At the LDA level, rhombohedral indium gallium aluminum oxide InGaAl2O6 (R3, #146) (-1.6% isotropic strain within the (0001) plane) shows a mean electron effective mass of 0.29 electron masses.
At the optB88-vdW level, monoclinic yttrium scandium indium nitride Y6ScInN8 (P2/m, #10) (+0.5% isotropic strain within the (001) plane) shows a calculated smallest direct gap of 0.520 eV.
At the r2SCAN level, wurtzite ZnO (P63mc) shows a lowest optical phonon at the zone centre (negative if imaginary) of 92.25 cm⁻¹.
According to MACE-MPA-0 (machine-learned potential), orthorhombic PdAg7 intermetallic (Pmm2, #25) has a shear modulus (Hill average) of 30.94 GPa and a Young's modulus (Hill average) of 83.09 GPa.
According to PBEsol, a 2D sheet of Mo3S4Te2 (uniaxial strain of -1.6% parallel to the shortest primitive vector) has a calculated smallest direct gap of 1.613 eV.
According to PBE+D3(BJ), orthorhombic AlB3N2P2 (Imm2, #44) has a lattice constant a of 2.984 Å, a lattice constant b of 15.05 Å, a lattice constant c of 5.005 Å, a density of 2.208 g/cm³ and a mean distance to the nearest neighbour of 1.703 Å.
According to PBE, monoclinic Nb3Mo4 intermetallic (C2/m, #12) has a density of states within about 0.2 eV of the Fermi level of 0.540 states/eV per atom.
According to MACE-MPA-0 (machine-learned potential), Ge5SiN8 (R-3m) (-2% biaxial strain in the (10-10) plane) has an energy relative to the unstrained cell of 12.88 meV/atom and a mean in-plane stress, positive in tension of -10.93 GPa.